Compound	Symmetry	System	Functional	Surface energy per unit area [J/m²]
TaNiP	Pnma	(210) slab, spin-unpolarized	r2SCAN	1.7
Ba4TiBi4	P42/nmc	(210) slab	r2SCAN+rVV10	0.5